Simulation summary

| crystal | symmetry | theory | bulk modulus [GPa] |
|---|---|---|---|
| monoclinic LiNiO2 | #14 | r2SCAN+U | 137 |